Simulation summary

PtCo₂Fe in Pmmm | EAM (force field) (remark: without LO-TO splitting) | top optical phonon: 288 cm-1
NaCaHSiO4 in P21, Mg substituting for Na, 1 in 4 | GGA-PBEsol | lattice constant a: 5.445 Å | lattice constant b: 6.993 Å | lattice constant c: 5.461 Å | mean distance from the doped site to its 6 nearest neighbours: 2.301 Å | change in volume per atom: 0.534 %